{"formula": "Ba₃OTe₂", "sg": "Pnma", "xc": "r2SCAN meta-GGA", "magnetic moment per atom [μB/atom]": 0.00}
{"formula": "SrCo₂B₂", "sg": "I4/mmm", "xc": "r2SCAN meta-GGA", "compression modulus [GPa]": 110}
{"formula": "Ra₃TiTa₄O₁₅", "sg": "Pc", "xc": "r2SCAN meta-GGA", "shear modulus μ [GPa]": 76, "E [GPa]": 192}
{"formula": "La₃ErO₆", "sg": "R3̄", "xc": "r2SCAN meta-GGA", "maximum zone-center phonon frequency without the nonanalytic correction [cm⁻¹]": 567, "Raman shift of the strongest line from 120 to 400 cm⁻¹ [cm⁻¹]": 284, "differential Raman cross-section per unit volume of the most intense peak between 120 and 400 cm⁻¹ [10⁻⁹ per cm and steradian]": 153.9, "integrated intensity of the strongest Raman peak between 120 and 400 cm⁻¹ relative to the whole spectrum [%]": 29, "differential Raman cross-section per unit volume summed over all non-LO lines between 120 and 400 cm⁻¹ [10⁻⁹ per cm and steradian]": 478.2}
{"formula": "AgMgVO4", "sg": "Pnma", "xc": "r2SCAN meta-GGA", "magnetic moment per atom [μB/atom]": 0.00}
{"formula": "CaGaGe", "sg": "P3m1", "xc": "rev-vdW-DF2", "magnetic moment per atom [μB/atom]": 0.00}
{"formula": "ZrTi₂Bi", "sg": "Cmcm", "xc": "r2SCAN+rVV10, from the optical spectrum", "ħω_p (Drude) [eV]": 2.99}
{"formula": "BaPd₂S₄", "sg": "P2₁/m", "xc": "ensemble Monte Carlo (on r2SCAN's valleys corrected by HSE06)", "drop in electron drift velocity from its peak to its value at twice the peak field [%]": 18, "peak drift velocity v_p of electrons [10⁷ cm/s]": 0.58, "field required for 90% of maximum electron velocity [kV/cm]": 93, "electron mobility parallel to the electric field (Monte Carlo) [cm²/Vs]": 72, "electron ⟨E⟩ at 20 kV/cm [eV]": 0.044, "electron v_avg from x = 0 to 50 nm under an applied field of 20 kV/cm [10⁷ cm/s]": 0.13}
{"formula": "HfZr5N4", "sg": "C2/m", "xc": "r2SCAN meta-GGA", "ρ [g/cm^3]": 7.93, "energy relative to the most stable decomposition products [meV atom⁻¹]": 52, "cohesive energy [eV per atom]": 6.96, "density of states at the Fermi energy [per eV per atom]": 0.48}
{"formula": "ordered Mg₀.₅Zn₀.₅O", "sg": "P3m1", "xc": "a fit to the RPA's screening (on r2SCAN's bands)", "inverse screening length μ [Å⁻¹]": 1.36}
{"formula": "SbSeBr", "sg": "Pnma", "xc": "perturbation theory for the Raman spectrum (r2SCAN, on rev-vdW-DF2's modes)", "fraction of the total integrated Raman intensity in the strongest peak [%]": 28}
{"formula": "Zr₅O₂", "sg": "C2/m", "xc": "r2SCAN meta-GGA", "compression modulus [GPa]": 149}